crystal, symmetry, theory, min. optical phonon freq. at Γ (imag. as negative) [cm^-1]
Ba3Mg2Zn, P4/mmm, DFT (PBEsol), 49.67